Relaxed structures from a DFT study of these cases:
- tricarbonyl(cycloheptatriene)molybdenum adsorbed on a full inhibitor layer of acetylacetone (enol) (bound by Hacac → C5H7O2* + ½ H2; 3.4 per nm²) on bare TiN(100)
- the reaction Mo(cht)(CO)3 → Mo(cht)(CO)2* + CO* (Mo(cht)(CO)3 = tricarbonyl(cycloheptatriene)molybdenum) at a full inhibitor layer of acetylacetone (enol) (bound by Hacac → C5H7O2* + ½ H2; 3.4 per nm²) on bare TiN(100)
- the reaction Mo(cht)(CO)3 → C10H7MoO3* + H* (by C-H scission, on the surface's metal atoms; Mo(cht)(CO)3 = tricarbonyl(cycloheptatriene)molybdenum) at a full inhibitor layer of acetylacetone (enol) (bound by Hacac → C5H7O2* + ½ H2; 3.4 per nm²) on bare TiN(100)
- the reaction [C5H7O2]* + Mo(cht)(CO)3 → [C5H7O2]Mo(cht)(CO)2* + CO (Mo(cht)(CO)3 = tricarbonyl(cycloheptatriene)molybdenum) at a full inhibitor layer of acetylacetone (enol) (bound by Hacac → C5H7O2* + ½ H2; 3.4 per nm²) on bare TiN(100)
- tricarbonyl(cycloheptatriene)molybdenum adsorbed on a full inhibitor layer of acetylacetone (enol) (bound by Hacac → C5H7O2* + ½ H2; 3.4 per nm²), less one molecule per cell, on bare TiN(100)
- the reaction Mo(cht)(CO)3 → Mo(cht)(CO)2* + CO* (and then CO leaves to the gas; Mo(cht)(CO)3 = tricarbonyl(cycloheptatriene)molybdenum) at a full inhibitor layer of acetylacetone (enol) (bound by Hacac → C5H7O2* + ½ H2; 3.4 per nm²), less one molecule per cell, on bare TiN(100)
- the reaction [C5H7O2]* + Mo(cht)(CO)3 → [C5H7O2]Mo(cht)(CO)2* + CO (Mo(cht)(CO)3 = tricarbonyl(cycloheptatriene)molybdenum) at a full inhibitor layer of acetylacetone (enol) (bound by Hacac → C5H7O2* + ½ H2; 3.4 per nm²), less one molecule per cell, on bare TiN(100)
- the reaction Mo(cht)(CO)3 → C10H7MoO3* + H* (by C-H scission, on the surface's metal atoms; Mo(cht)(CO)3 = tricarbonyl(cycloheptatriene)molybdenum) at a full inhibitor layer of acetylacetone (enol) (bound by Hacac → C5H7O2* + ½ H2; 3.4 per nm²), less one molecule per cell, on bare TiN(100)

They can include metastable forms and reference structures, such as a clean host or a free molecule. Learned potentials proposed many of the starting structures, and made any amorphous part.

A slab (C25H35N80O10Ti80), relaxed in r2SCAN+rVV10 with the first 80 atoms held:
230
Lattice="13.3585 0 0 0 13.3585 0 0 0 25" pbc="T T F"
N 0 0 6
N 6.679 0 6
Ti 4.676 0.668 6
Ti 11.355 0.668 6
N 2.672 1.336 6
N 9.351 1.336 6
Ti 0.668 2.004 6
Ti 7.347 2.004 6
N 5.343 2.672 6
N 12.023 2.672 6
Ti 3.34 3.34 6
Ti 10.019 3.34 6
N 1.336 4.008 6
N 8.015 4.008 6
Ti 6.011 4.676 6
Ti 12.691 4.676 6
N 4.008 5.343 6
N 10.687 5.343 6
Ti 2.004 6.011 6
Ti 8.683 6.011 6
N 0 6.679 6
N 6.679 6.679 6
Ti 4.676 7.347 6
Ti 11.355 7.347 6
N 2.672 8.015 6
N 9.351 8.015 6
Ti 0.668 8.683 6
Ti 7.347 8.683 6
N 5.343 9.351 6
N 12.023 9.351 6
Ti 3.34 10.019 6
Ti 10.019 10.019 6
N 1.336 10.687 6
N 8.015 10.687 6
Ti 6.011 11.355 6
Ti 12.691 11.355 6
N 4.008 12.023 6
N 10.687 12.023 6
Ti 2.004 12.691 6
Ti 8.683 12.691 6
Ti 0 0 8.112
Ti 6.679 0 8.112
N 4.676 0.668 8.112
N 11.355 0.668 8.112
Ti 2.672 1.336 8.112
Ti 9.351 1.336 8.112
N 0.668 2.004 8.112
N 7.347 2.004 8.112
Ti 5.343 2.672 8.112
Ti 12.023 2.672 8.112
N 3.34 3.34 8.112
N 10.019 3.34 8.112
Ti 1.336 4.008 8.112
Ti 8.015 4.008 8.112
N 6.011 4.676 8.112
N 12.691 4.676 8.112
Ti 4.008 5.343 8.112
Ti 10.687 5.343 8.112
N 2.004 6.011 8.112
N 8.683 6.011 8.112
Ti 0 6.679 8.112
Ti 6.679 6.679 8.112
N 4.676 7.347 8.112
N 11.355 7.347 8.112
Ti 2.672 8.015 8.112
Ti 9.351 8.015 8.112
N 0.668 8.683 8.112
N 7.347 8.683 8.112
Ti 5.343 9.351 8.112
Ti 12.023 9.351 8.112
N 3.34 10.019 8.112
N 10.019 10.019 8.112
Ti 1.336 10.687 8.112
Ti 8.015 10.687 8.112
N 6.011 11.355 8.112
N 12.691 11.355 8.112
Ti 4.008 12.023 8.112
Ti 10.687 12.023 8.112
N 2.004 12.691 8.112
N 8.683 12.691 8.112
N 0.001 0.002 10.248
N 6.678 0.005 10.239
Ti 11.324 0.65 10.224
Ti 4.643 0.662 10.215
Ti 0.697 2.008 10.237
Ti 7.377 2.013 10.23
N 5.344 2.675 10.236
N 12.024 2.669 10.24
Ti 3.308 3.339 10.229
Ti 9.99 3.334 10.232
Ti 6.046 4.692 10.225
Ti 12.726 4.681 10.223
N 4.007 5.342 10.243
N 10.688 5.339 10.242
Ti 1.977 6.02 10.23
Ti 8.654 5.995 10.22
Ti 11.376 7.341 10.223
Ti 4.67 7.352 10.231
N 9.356 8.013 10.236
Ti 0.687 8.673 10.228
Ti 7.339 8.655 10.208
N 5.336 9.352 10.237
N 12.027 9.35 10.239
Ti 3.315 10.028 10.228
Ti 10.024 10.045 10.206
N 8.007 10.688 10.235
Ti 5.988 11.361 10.222
Ti 12.694 11.352 10.234
Ti 2.027 12.679 10.232
Ti 8.71 12.704 10.214
N 2.671 1.333 10.264
N 9.353 1.338 10.26
N 1.336 4.009 10.27
N 8.015 4.005 10.269
N 6.671 6.681 10.259
N 13.356 6.683 10.263
N 2.675 8.015 10.265
N 1.33 10.687 10.268
N 4.008 12.018 10.261
N 10.695 12.021 10.257
Ti 5.354 2.674 12.208
Ti 12.028 2.669 12.214
Ti 10.687 5.349 12.218
Ti 4.011 5.355 12.219
Ti 9.346 8.019 12.21
Ti 5.347 9.35 12.221
Ti 12.013 9.356 12.224
Ti 8.016 10.684 12.209
Ti 0 13.345 12.231
Ti 6.682 13.354 12.218
N 4.704 0.672 12.298
N 11.379 0.668 12.321
N 3.357 3.348 12.335
N 10.039 3.348 12.341
N 5.989 4.673 12.332
N 12.667 4.668 12.327
N 2.018 6.007 12.309
N 8.704 6.022 12.325
N 4.677 7.35 12.331
N 0.65 8.69 12.301
N 7.353 8.707 12.338
N 3.352 10.018 12.302
N 10.005 9.998 12.33
N 6.035 11.35 12.348
N 12.685 11.356 12.343
N 1.992 12.696 12.323
N 8.659 12.679 12.318
Ti 2.67 1.344 12.389
Ti 9.344 1.34 12.39
N 0.655 1.99 12.368
N 7.33 1.99 12.356
Ti 1.336 4.016 12.431
Ti 8.011 4.016 12.432
Ti 0.002 6.681 12.413
Ti 6.684 6.68 12.414
N 11.328 7.357 12.353
Ti 2.666 8.019 12.426
Ti 1.328 10.677 12.432
Ti 3.999 12.025 12.394
Ti 10.663 12.023 12.398
O 3.006 1.232 14.403
O 9.604 1.185 14.376
O 1.247 4.079 14.424
O 7.897 4.059 14.419
O 6.754 6.724 14.379
O 13.332 6.667 14.37
O 2.67 8.061 14.373
O 1.386 10.625 14.386
O 10.591 11.874 14.411
O 4.137 11.981 14.404
H 5.27 3.216 14.816
H 11.918 2.945 14.851
C 4.021 1.48 15.121
H 3.555 3.578 15.098
C 10.547 1.341 15.212
H 10.269 3.472 15.198
C 4.836 12.487 15.338
C 4.375 2.924 15.387
H 6.385 11.033 15.386
C 11.029 2.742 15.468
C 11.038 12.282 15.527
C 0.778 4.091 15.606
C 13.103 6.381 15.582
C 6.898 6.588 15.632
C 2.739 8.295 15.618
C 1.81 10.628 15.585
C 4.848 0.487 15.675
C 7.612 4.184 15.65
H 0.807 1.966 15.821
H 2.169 12.702 15.796
C 11.152 0.273 15.892
H 7.648 2.062 15.891
H 11.523 7.781 15.862
H 4.108 6.699 15.998
H 12.239 10.58 15.987
H 5.813 8.37 16.106
C 5.708 11.524 16.092
C 0.087 5.164 16.187
C 2.394 9.518 16.215
C 7.215 5.382 16.266
H 7.557 8.505 16.269
C 1.628 11.918 16.333
H 0.575 12.208 16.321
H 5.575 0.806 16.412
C 1.007 2.85 16.43
H 4.646 3.082 16.434
C 12.427 7.456 16.387
C 6.705 7.84 16.445
H 13.094 8.322 16.447
H 11.36 2.883 16.498
C 7.759 2.952 16.509
H 2.451 6.378 16.488
C 3.227 7.15 16.463
H 5.072 10.742 16.516
C 11.478 11.199 16.471
H 2.056 2.788 16.728
H 10.622 10.549 16.672
H 11.749 0.508 16.766
H 6.287 12 16.881
H 8.758 2.918 16.954
H 13.149 5.041 17.221
H 0.393 2.837 17.33
H 7.037 2.947 17.327
H 7.154 5.368 17.347
H 2.597 9.614 17.274
H 12.17 7.132 17.394
H 11.862 11.584 17.415
H 1.98 11.864 17.362
H 3.459 7.449 17.484
H 6.635 7.642 17.514

A slab (C35H43MoN80O13Ti80), relaxed in r2SCAN+rVV10 with the first 80 atoms held:
252
Lattice="13.3585 0 0 0 13.3585 0 0 0 30" pbc="T T F"
N 0 0 6
N 6.679 0 6
Ti 4.676 0.668 6
Ti 11.355 0.668 6
N 2.672 1.336 6
N 9.351 1.336 6
Ti 0.668 2.004 6
Ti 7.347 2.004 6
N 5.343 2.672 6
N 12.023 2.672 6
Ti 3.34 3.34 6
Ti 10.019 3.34 6
N 1.336 4.008 6
N 8.015 4.008 6
Ti 6.011 4.676 6
Ti 12.691 4.676 6
N 4.008 5.343 6
N 10.687 5.343 6
Ti 2.004 6.011 6
Ti 8.683 6.011 6
N 0 6.679 6
N 6.679 6.679 6
Ti 4.676 7.347 6
Ti 11.355 7.347 6
N 2.672 8.015 6
N 9.351 8.015 6
Ti 0.668 8.683 6
Ti 7.347 8.683 6
N 5.343 9.351 6
N 12.023 9.351 6
Ti 3.34 10.019 6
Ti 10.019 10.019 6
N 1.336 10.687 6
N 8.015 10.687 6
Ti 6.011 11.355 6
Ti 12.691 11.355 6
N 4.008 12.023 6
N 10.687 12.023 6
Ti 2.004 12.691 6
Ti 8.683 12.691 6
Ti 0 0 8.112
Ti 6.679 0 8.112
N 4.676 0.668 8.112
N 11.355 0.668 8.112
Ti 2.672 1.336 8.112
Ti 9.351 1.336 8.112
N 0.668 2.004 8.112
N 7.347 2.004 8.112
Ti 5.343 2.672 8.112
Ti 12.023 2.672 8.112
N 3.34 3.34 8.112
N 10.019 3.34 8.112
Ti 1.336 4.008 8.112
Ti 8.015 4.008 8.112
N 6.011 4.676 8.112
N 12.691 4.676 8.112
Ti 4.008 5.343 8.112
Ti 10.687 5.343 8.112
N 2.004 6.011 8.112
N 8.683 6.011 8.112
Ti 0 6.679 8.112
Ti 6.679 6.679 8.112
N 4.676 7.347 8.112
N 11.355 7.347 8.112
Ti 2.672 8.015 8.112
Ti 9.351 8.015 8.112
N 0.668 8.683 8.112
N 7.347 8.683 8.112
Ti 5.343 9.351 8.112
Ti 12.023 9.351 8.112
N 3.34 10.019 8.112
N 10.019 10.019 8.112
Ti 1.336 10.687 8.112
Ti 8.015 10.687 8.112
N 6.011 11.355 8.112
N 12.691 11.355 8.112
Ti 4.008 12.023 8.112
Ti 10.687 12.023 8.112
N 2.004 12.691 8.112
N 8.683 12.691 8.112
N 6.68 0.004 10.245
N 13.356 0.002 10.245
Ti 4.644 0.657 10.214
Ti 11.319 0.651 10.22
Ti 0.698 2.007 10.234
Ti 7.383 2.011 10.233
N 5.345 2.671 10.236
N 12.023 2.668 10.238
Ti 3.308 3.34 10.226
Ti 9.989 3.338 10.232
Ti 6.046 4.684 10.221
Ti 12.725 4.682 10.222
N 4.007 5.342 10.241
N 10.687 5.342 10.242
Ti 1.974 6.021 10.227
Ti 8.649 5.997 10.222
Ti 11.377 7.344 10.224
Ti 4.674 7.35 10.23
N 9.356 8.014 10.24
Ti 0.691 8.672 10.226
Ti 7.35 8.687 10.215
N 5.336 9.353 10.239
N 12.02 9.352 10.241
Ti 3.314 10.033 10.228
Ti 9.99 10.055 10.212
N 8.008 10.687 10.23
Ti 6.025 11.348 10.229
Ti 12.698 11.348 10.236
Ti 2.02 12.681 10.227
Ti 8.698 12.673 10.229
N 2.672 1.333 10.263
N 9.352 1.331 10.267
N 1.335 4.01 10.269
N 8.015 4.005 10.268
N 6.673 6.686 10.259
N 13.355 6.684 10.262
N 2.678 8.015 10.263
N 1.331 10.687 10.271
N 4.015 12.017 10.258
N 10.694 12.019 10.259
Ti 5.354 2.671 12.206
Ti 12.03 2.67 12.212
Ti 4.011 5.353 12.216
Ti 10.686 5.351 12.218
Ti 9.346 8.021 12.216
Ti 5.344 9.35 12.225
Ti 12.019 9.355 12.223
Ti 0.001 13.347 12.227
Ti 6.686 13.352 12.227
N 4.702 0.675 12.292
N 11.38 0.671 12.306
N 10.037 3.348 12.34
N 3.358 3.351 12.329
N 5.988 4.671 12.323
N 12.666 4.669 12.324
N 2.017 6.006 12.302
N 8.703 6.022 12.326
N 4.678 7.349 12.329
N 0.651 8.692 12.302
N 7.347 8.691 12.31
N 3.353 10.017 12.302
N 10.014 9.999 12.324
N 6.018 11.354 12.33
N 12.694 11.354 12.342
N 1.99 12.697 12.315
N 8.663 12.683 12.323
Ti 9.351 1.342 12.409
Ti 2.67 1.351 12.392
N 0.655 1.991 12.365
N 7.334 1.988 12.36
Ti 1.334 4.018 12.434
Ti 8.008 4.014 12.434
Ti 6.678 6.678 12.416
Ti 13.355 6.681 12.416
N 11.328 7.359 12.353
Ti 2.665 8.012 12.422
Ti 1.334 10.676 12.445
Ti 8.004 10.672 12.438
Ti 3.993 12.031 12.387
Ti 10.663 12.019 12.407
H 7.974 10.588 14.208
O 9.658 1.204 14.388
O 2.996 1.288 14.389
O 1.241 4.091 14.419
O 7.886 4.057 14.421
O 6.747 6.704 14.363
O 13.334 6.674 14.364
O 2.673 8.019 14.361
O 1.444 10.628 14.413
O 10.693 11.939 14.377
O 4.075 12.041 14.363
H 11.935 3.081 14.787
H 5.28 3.252 14.844
C 4.023 1.517 15.104
H 3.565 3.619 15.123
C 10.656 1.392 15.164
H 10.268 3.505 15.185
C 4.794 12.515 15.302
C 11.075 2.814 15.422
C 4.379 2.954 15.403
H 6.375 11.117 15.356
C 11.253 12.352 15.438
C 4.848 0.516 15.632
C 0.81 4.123 15.616
C 13.173 6.429 15.597
C 6.959 6.622 15.613
C 2.835 8.273 15.595
C 1.973 10.633 15.572
C 7.655 4.215 15.66
H 1.859 12.759 15.668
C 11.368 0.355 15.773
H 0.819 2 15.833
H 12.724 10.869 15.753
H 7.8 2.101 15.938
H 4.188 6.653 15.909
H 11.599 7.818 15.956
H 7.587 8.597 16.023
C 5.622 11.528 16.045
H 5.858 8.377 16.146
C 0.167 5.219 16.21
C 2.563 9.514 16.182
C 7.301 5.433 16.264
C 11.866 11.286 16.288
H 5.569 0.813 16.383
C 1.029 2.882 16.441
H 11.425 2.959 16.445
C 3.356 7.136 16.428
C 12.555 7.534 16.405
C 6.816 7.904 16.378
H 13.205 8.413 16.355
H 11.145 10.476 16.413
H 4.984 10.697 16.356
C 1.891 11.914 16.356
C 7.828 3.005 16.546
H 4.642 3.082 16.456
H 2.565 6.386 16.528
H 8.336 10.645 16.491
H 8.477 12.955 16.493
H 12.036 0.615 16.586
H 2.077 2.81 16.742
H 6.116 11.961 16.911
H 8.804 3.049 17.04
H 0.988 11.924 16.969
H 2.742 12.023 17.029
H 2.851 9.631 17.22
H 0.417 2.878 17.342
H 7.07 2.966 17.33
H 13.278 5.119 17.259
H 7.29 5.447 17.347
H 12.171 11.645 17.271
C 8.93 12.454 17.341
H 12.401 7.261 17.448
H 3.671 7.454 17.421
C 8.835 11.071 17.356
H 6.904 7.772 17.455
H 9.055 9.099 18.142
H 9.309 1.02 18.208
C 9.313 10.134 18.325
C 9.452 13.319 18.381
O 5.724 0.741 19.069
O 5.441 9.963 19.14
C 6.532 13.275 19.207
C 6.36 10.65 19.275
Mo 7.883 11.9 19.426
C 9.911 10.418 19.567
C 10.039 12.965 19.586
C 10.278 11.652 20.119
H 10.304 0.427 20.242
H 10.096 9.557 20.2
H 10.663 11.626 21.13
C 7.47 12.074 21.354
O 7.214 12.22 22.468

A slab (C35H43MoN80O13Ti80), relaxed in r2SCAN+rVV10 with the first 80 atoms held:
252
Lattice="13.3585 0 0 0 13.3585 0 0 0 30" pbc="T T F"
N 0 0 6
N 6.679 0 6
Ti 4.676 0.668 6
Ti 11.355 0.668 6
N 2.672 1.336 6
N 9.351 1.336 6
Ti 0.668 2.004 6
Ti 7.347 2.004 6
N 5.343 2.672 6
N 12.023 2.672 6
Ti 3.34 3.34 6
Ti 10.019 3.34 6
N 1.336 4.008 6
N 8.015 4.008 6
Ti 6.011 4.676 6
Ti 12.691 4.676 6
N 4.008 5.343 6
N 10.687 5.343 6
Ti 2.004 6.011 6
Ti 8.683 6.011 6
N 0 6.679 6
N 6.679 6.679 6
Ti 4.676 7.347 6
Ti 11.355 7.347 6
N 2.672 8.015 6
N 9.351 8.015 6
Ti 0.668 8.683 6
Ti 7.347 8.683 6
N 5.343 9.351 6
N 12.023 9.351 6
Ti 3.34 10.019 6
Ti 10.019 10.019 6
N 1.336 10.687 6
N 8.015 10.687 6
Ti 6.011 11.355 6
Ti 12.691 11.355 6
N 4.008 12.023 6
N 10.687 12.023 6
Ti 2.004 12.691 6
Ti 8.683 12.691 6
Ti 0 0 8.112
Ti 6.679 0 8.112
N 4.676 0.668 8.112
N 11.355 0.668 8.112
Ti 2.672 1.336 8.112
Ti 9.351 1.336 8.112
N 0.668 2.004 8.112
N 7.347 2.004 8.112
Ti 5.343 2.672 8.112
Ti 12.023 2.672 8.112
N 3.34 3.34 8.112
N 10.019 3.34 8.112
Ti 1.336 4.008 8.112
Ti 8.015 4.008 8.112
N 6.011 4.676 8.112
N 12.691 4.676 8.112
Ti 4.008 5.343 8.112
Ti 10.687 5.343 8.112
N 2.004 6.011 8.112
N 8.683 6.011 8.112
Ti 0 6.679 8.112
Ti 6.679 6.679 8.112
N 4.676 7.347 8.112
N 11.355 7.347 8.112
Ti 2.672 8.015 8.112
Ti 9.351 8.015 8.112
N 0.668 8.683 8.112
N 7.347 8.683 8.112
Ti 5.343 9.351 8.112
Ti 12.023 9.351 8.112
N 3.34 10.019 8.112
N 10.019 10.019 8.112
Ti 1.336 10.687 8.112
Ti 8.015 10.687 8.112
N 6.011 11.355 8.112
N 12.691 11.355 8.112
Ti 4.008 12.023 8.112
Ti 10.687 12.023 8.112
N 2.004 12.691 8.112
N 8.683 12.691 8.112
N 6.68 0.004 10.245
N 13.356 0.002 10.245
Ti 4.644 0.658 10.213
Ti 11.319 0.651 10.22
Ti 0.698 2.007 10.234
Ti 7.382 2.011 10.233
N 5.345 2.671 10.236
N 12.023 2.669 10.239
Ti 3.308 3.34 10.226
Ti 9.989 3.339 10.233
Ti 6.046 4.684 10.22
Ti 12.724 4.682 10.222
N 4.007 5.343 10.24
N 10.687 5.342 10.243
Ti 1.973 6.021 10.227
Ti 8.649 5.997 10.223
Ti 11.377 7.344 10.225
Ti 4.674 7.351 10.229
N 9.356 8.014 10.24
Ti 0.691 8.673 10.226
Ti 7.35 8.687 10.215
N 5.336 9.353 10.239
N 12.021 9.352 10.241
Ti 3.314 10.033 10.228
Ti 9.991 10.055 10.212
N 8.008 10.687 10.23
Ti 6.025 11.348 10.229
Ti 12.698 11.348 10.236
Ti 2.02 12.682 10.227
Ti 8.698 12.673 10.229
N 2.672 1.334 10.263
N 9.352 1.331 10.267
N 1.335 4.01 10.269
N 8.015 4.005 10.268
N 6.673 6.686 10.259
N 13.355 6.684 10.262
N 2.677 8.015 10.263
N 1.331 10.687 10.271
N 4.015 12.017 10.257
N 10.694 12.02 10.259
Ti 5.353 2.671 12.206
Ti 12.029 2.671 12.211
Ti 4.011 5.353 12.215
Ti 10.685 5.351 12.219
Ti 9.346 8.021 12.216
Ti 5.343 9.351 12.225
Ti 12.02 9.355 12.223
Ti 0.001 13.347 12.227
Ti 6.686 13.352 12.227
N 4.702 0.675 12.291
N 11.38 0.671 12.306
N 10.037 3.348 12.342
N 3.358 3.351 12.329
N 5.987 4.671 12.322
N 12.665 4.669 12.324
N 2.017 6.006 12.301
N 8.702 6.022 12.327
N 4.677 7.349 12.328
N 0.652 8.692 12.302
N 7.347 8.691 12.311
N 3.353 10.017 12.302
N 10.015 9.999 12.323
N 6.018 11.354 12.331
N 12.694 11.354 12.342
N 1.99 12.698 12.315
N 8.664 12.683 12.323
Ti 9.351 1.342 12.408
Ti 2.67 1.351 12.392
N 0.655 1.991 12.365
N 7.334 1.989 12.36
Ti 1.334 4.018 12.434
Ti 8.006 4.014 12.433
Ti 6.676 6.679 12.415
Ti 13.354 6.681 12.416
N 11.328 7.359 12.353
Ti 2.664 8.012 12.421
Ti 1.335 10.676 12.446
Ti 8.006 10.673 12.437
Ti 3.993 12.032 12.386
Ti 10.663 12.019 12.406
H 7.985 10.588 14.207
O 9.659 1.203 14.39
O 2.995 1.297 14.391
O 1.238 4.092 14.418
O 7.876 4.054 14.426
O 6.739 6.703 14.361
O 13.335 6.676 14.364
O 2.675 8.015 14.36
O 1.451 10.626 14.415
O 10.697 11.938 14.378
O 4.072 12.052 14.363
H 11.923 3.093 14.814
H 5.282 3.27 14.878
C 4.025 1.529 15.1
H 3.556 3.627 15.114
C 10.654 1.392 15.168
H 10.25 3.501 15.203
H 6.4 11.144 15.323
C 4.807 12.529 15.288
C 11.061 2.816 15.44
C 4.368 2.967 15.411
C 11.264 12.354 15.434
C 4.863 0.531 15.614
C 0.81 4.126 15.616
C 13.183 6.435 15.598
C 7.004 6.649 15.603
C 2.856 8.274 15.591
C 1.989 10.632 15.57
C 7.695 4.241 15.668
H 12.75 10.886 15.747
H 1.813 12.756 15.679
C 11.374 0.357 15.771
H 0.854 2.003 15.823
H 4.219 6.661 15.894
H 7.587 8.657 15.918
H 8.013 2.149 15.979
H 11.622 7.839 15.96
C 5.648 11.545 16.019
C 0.175 5.225 16.212
H 5.883 8.376 16.183
C 2.591 9.516 16.176
C 7.379 5.476 16.262
C 6.874 7.944 16.348
H 5.019 10.707 16.33
C 11.888 11.293 16.283
H 5.594 0.831 16.355
C 1.027 2.885 16.442
C 3.389 7.14 16.42
C 12.576 7.546 16.408
H 13.234 8.419 16.357
H 11.175 10.476 16.408
C 1.905 11.91 16.36
H 11.399 2.954 16.468
H 4.599 3.092 16.472
H 2.601 6.387 16.528
H 8.372 10.671 16.496
H 8.476 12.984 16.525
H 12.041 0.617 16.584
C 7.868 3.047 16.576
H 2.065 2.833 16.778
H 6.144 11.977 16.884
H 1.035 11.887 17.021
H 2.784 12.043 16.991
H 7.005 2.928 17.236
H 8.74 3.192 17.22
H 2.89 9.638 17.21
H 0.387 2.865 17.323
H 13.289 5.127 17.262
H 7.415 5.511 17.344
H 12.19 11.654 17.265
H 3.712 7.461 17.41
H 7.046 7.841 17.418
C 8.86 11.099 17.367
C 8.932 12.481 17.371
H 12.421 7.274 17.45
H 9.091 9.123 18.15
H 9.285 1.044 18.257
C 9.339 10.159 18.34
C 9.45 13.344 18.414
O 5.679 0.661 19.077
O 5.429 9.96 19.063
C 6.359 10.631 19.223
C 6.51 13.221 19.222
Mo 7.882 11.861 19.419
C 9.943 10.438 19.577
C 10.039 12.982 19.617
C 10.311 11.674 20.134
H 10.135 9.574 20.203
H 10.293 0.442 20.281
H 10.704 11.643 21.142
C 7.468 11.946 21.362
O 7.203 12.025 22.479
